DFT results

PBE run on Cd4Te3S (P-43m) (remark: doubtful: it includes the strain energy of another functional's geometry) finished: ΔH_mix relative to CdTe (F-43m) and CdS (F-43m) = 26.84 meV atom⁻¹